DFT results

crystal; space group; case; functional; remark; result; experimental value
Ga4PAsBiSb; Cm; 2 + 2 superlattice; r²SCAN; -; "density 5.760 g/cm³; mean distance to the nearest neighbour 2.474 Å; lattice constant a 13.89 Å; lattice constant b 4.169 Å; lattice constant c 14.47 Å; β of the conventional cell 99.96 °"; -
molybdenum(IV) telluride; -; 2D slab, double layer, 180° relative rotation, Te facing a hollow of the other layer; HSE06@PBE; doubtful: the step to a band edge, which was taken from another method's bands, may not hold here; electron affinity 3.47 eV; -
trigonal TiWC; P3m1; -; GGA-PBEsol; -; volume 12.3 Å³ per atom; -
orthorhombic ordered Ta0.5Nb0.5O2F; Pmma; 2/2 superlattice; GGA-PBE; doubtful; mean electron mass 0.54 electron masses; -
tetragonal MnCuCdAl; P4mm; -; r²SCAN; -; net moment 0.78 μB per atom; -
bismuth trisulfide; -; 2D slab, two stacked monolayers, same orientation, sulfur above deeper-lying sulfur; r²SCAN+D3(BJ); -; electron affinity 5.25 eV; -
trigonal ordered TaSn0.5Si0.5C2; P3m1; 1/1 superlattice; PET-MAD-S 1.6 (machine-learned potential); -; bulk modulus 180 GPa; -
tetragonal Zr2CN; P4/nmm; -; GGA-PBEsol; -; energy of formation -1.49 eV per atom; -
orthorhombic CrFeTe2; Pmmn; 2/2 superlattice; GGA-PBEsol; -; "density of states within about 0.4 eV of the Fermi level 1.040 states/eV per atom; spin polarisation near the Fermi level -26.98 %; largest spin moment on one atom 2.931 μB"; -
In2Al4As4BiP; P3m1; 2 + 2 superlattice; GGA-PBEsol; -; calculated band gap 0.00 eV; -
stannic selenide; -; 2D slab, 2L, θ = 180°, Se atop Se; HSE06@PBE; -; calculated smallest direct gap 1.687 eV; -
Li2Cu2TiS4; Cm; 2 + 2 superlattice; PET-OMAD-S (machine-learned potential); -; volume 17.9 Å³ per atom; -
WSeTe; -; 2D slab, double layer, interlayer rotation 180°, Te at the Se top site; PBE+D3(BJ); doubtful; ionization potential 5.25 eV; -
orthorhombic MnFeW2Si4; Pmm2; 1/1 superlattice; GGA-PBE; -; "density of states within about 0.4 eV of the Fermi level 0.630 states/eV per atom; spin polarisation near the Fermi level -1.81 %; largest spin moment on one atom 1.356 μB"; -
InGaO3; R3c; -; GGA-PBEsol; -; mean electron mass 0.18 electron masses; -
cobalt(IV) oxide; -; 2D slab, parallel-stacked bilayer, O on top of Co; PBE+D3(BJ); -; "lattice constant a 2.806 Å; mean distance to the nearest neighbour 1.871 Å; height between the outermost atoms 6.372 Å; spacing of the two layers' centres 4.497 Å"; -
cubic aluminium antimonide; F-43m; -; PET-OMAD-S (machine-learned potential); -; energy of formation -0.12 eV per atom; formation enthalpy -50.4 kJ/mol, or -0.261 eV/atom (zincblende, 298.15 K)
alpha-zirconium; P63/mmc; -; SCAN; -; density of states within about 0.4 eV of the Fermi level 0.957 states/eV per atom; -
tetragonal ordered PbSnTe0.5S0.5Se; P4/mmm; 2/2 superlattice; rev-vdW-DF2; -; energy of formation -0.51 eV per atom; -
calcium dichloride; -; 2D slab, two stacked monolayers, same orientation, chlorine above deeper-lying chlorine; r²SCAN+D3(BJ); -; calculated band gap 6.10 eV; -
monoclinic ordered GeS0.5Te0.25Se0.25; Pm; 1/1 superlattice; GW (G0W0@PBE); -; calculated band gap 1.13 eV; -
tetragonal TiSnO4; P-421m; 2/2 superlattice; PET-OMat-S (machine-learned potential); -; bulk modulus 185 GPa; -
germanium(IV) selenide; -; 2D slab, 2L, θ = 180°, Se atop Se; r²SCAN+D3(BJ); doubtful: so small a gap may close between the k-points; calculated band gap 0.05 eV; -
orthorhombic ordered Al0.5In0.5GaNAs; Pmm2; 2/2 superlattice; GGA-PBEsol; -; mean distance from Al to its 2 nearest neighbours 2.018 Å; -